Cs3Ag2GaS4 [P21/c]; DFT-HSE06; computed electronic band gap: 3.09 eV
Ba₃Lu₂Mg₂Zn₃O₁₁ [No. 216]; DFT-r2SCAN; computed electronic band gap: 3.13 eV
LiCa₃La₃Mg₆Au₈Te₆ [No. 129]; DFT-PBEsol; computed electronic band gap: 0.00 eV
lanthanum orthoantimonate (LaSbO₄) [No. 14]; DFT-HSE06; computed electronic band gap: 4.17 eV